Simulation summary

## MgPo [F-43m], type: rock salt
derived from the RPA on a second structure type (on r2SCAN's orbitals) results
absolute RPA energy difference from the rock-salt form: 45 meV per atom